Calculated properties

tetragonal AlGe<sub>2</sub>Sb (space group I-42d), +0.8% biaxial strain in the (001) plane
functional: r2SCAN meta-GGA
lowest optical phonon frequency at Γ (imaginary shown as negative): 68.42 cm⁻¹

rhombohedral In<sub>4</sub>Ga<sub>3</sub>P<sub>3</sub>As<sub>4</sub> (space group R3m), -1.5% uniaxial strain along [0001]
functional: DFT (PBEsol)
remark: without LO-TO splitting
highest optical phonon frequency at Γ: 360 cm⁻¹

InGa4AlN6 (space group P3m1)
functional: DFT-LDA
hole eff. mass (directional harmonic avg.): 0.607 m_e

orthorhombic ordered AlP<sub>0.6</sub>Sb<sub>0.4</sub> (space group Imm2)
functional: HSE06 hybrid DFT
calculated E<sub>gap</sub>: 0.93 eV

NbTi2GeSi5 (space group No. 5)
functional: r²SCAN+SOC
mean density of states in a window of roughly ±0.2 eV centred on E<sub>F</sub>: 0.289 states/eV per atom

BaYF5 (space group P4/mmm)
functional: DFT-LDA
mean clamped-ion dielectric constant: 2.713
directionally averaged long-wavelength refractive index: 1.647
optical birefringence (extraordinary minus ordinary): -0.025

orthorhombic TiHfNi (space group Fmmm)
functional: AM05
mean density of states in a window of roughly ±0.2 eV centred on E<sub>F</sub>: 1.200 states/eV per atom

monoclinic Ag<sub>2</sub>CdSnS<sub>4</sub> (space group Pm), +3% uniaxial strain along [100]
functional: HSE12s
calculated E<sub>gap</sub>: 0.55 eV